DFT results

With r2SCAN, we obtain for the (13-40) facet of thallium(I) arsenate (space group P63) a surface energy σ of 0.17 J m⁻².